Simulation summary

* monoclinic CsTi5Te8 (C2/m, monoclinic): r2SCAN+rVV10 electrons per atom (filled shells, Te 5p) 4.5, band centre from the Fermi level (filled shells, Te 5p) -3.22 eV
* monoclinic Ba2CaPuO6 (C2/m, monoclinic): r2SCAN+U quadrupole coupling size (Ca) 0.609 MHz, highest NQR line (Ca) 0.128 MHz
* tetragonal Co4PdIn5 (P4/mmm, tetragonal): r2SCAN volume 15.7 Å³ per atom
* orthorhombic Ag4Au8Si (Pmm2, orthorhombic): r2SCAN volume 18.2 Å³ per atom
* orthorhombic Sm4GaSbS9 (Aea2, orthorhombic): r2SCAN mean Bader basin volume (Sm) 17.6 Å³, mean Bader basin volume (Ga) 12.2 Å³, mean Bader basin volume (Sb) 22.3 Å³, mean Bader basin volume (S) 26.7 Å³
* geikielite (MgTiO3) (R-3, rhombohedral): r2SCAN hole mass (in the ab plane) 3.7 m_e, hole mass (along c) 5.0 m_e
* tetragonal CdIn4I6 (P4/mnc, tetragonal): r2SCAN+rVV10 bulk over shear modulus 1.79, longitudinal sound speed 2.39 km/s, transverse sound speed 1.35 km/s, mean sound speed 1.51 km/s, Debye temperature 136 K, minimum lattice thermal conductivity 0.26 W/(m K)
* Ca2Ag3Sn4 (Fmmm): r2SCAN states at the Fermi level 0.39 per eV per atom
* MnRh5Cu2 (I4/mmm): r2SCAN elastic constant (C11) 320 GPa, elastic constant (C12) 167 GPa, elastic constant (C13) 180 GPa, elastic constant (C33) 264 GPa, elastic constant (C44) 135 GPa, elastic constant (C66) 121 GPa
* orthorhombic Hf6Fe5Co (Immm, orthorhombic): r2SCAN states at the Fermi level per eV per atom of its element (Hf 5d) 0.26, states at the Fermi level per eV per atom of its element (Fe 3d) 0.27, states at the Fermi level per eV per atom of its element (Co 3d) 0.17
* monoclinic Ag4SBr2 (P21/m, monoclinic): r2SCAN+rVV10 hole mass (along b) 0.81 m_e, hole mass (at 11° from a) 1.8 m_e, hole mass (at 11° from the normal to the ab plane) 6.7 m_e
* orthorhombic ScVIr2Sb2 (Pmn21, orthorhombic), 121Sb Mössbauer spectrum: r2SCAN mean isomer shift against InSb 2.68 mm/s
* rhombohedral Ba4CeS6 (R-3c, rhombohedral): r2SCAN+rVV10 mean Bader charge (Ba) 1.48 e, mean Bader charge (Ce) 1.90 e, mean Bader charge (S) -1.31 e
* orthorhombic Rb2KCaCl5 (Immm, orthorhombic): r2SCAN+SOC valence spin splitting 0.00 meV, valence spin splitting coefficient α 0.00 eV Å, conduction spin splitting 0.00 meV, conduction spin splitting coefficient α 0.00 eV Å
* hexagonal Zr4CuInC2 (P-6m2, hexagonal): r2SCAN colour CIELAB (L*) 70, colour CIELAB (a*) 5, colour CIELAB (b*) -7, colour CIELAB (C*) 8
* Sn3Te2Se (P-3m1): r2SCAN+rVV10 elastic constant (C11) 91.0 GPa, elastic constant (C12) 22.3 GPa, elastic constant (C13) 37.0 GPa, elastic constant (C33) 72.8 GPa, elastic constant (C44) 51.3 GPa, elastic constant (C14) 22.4 GPa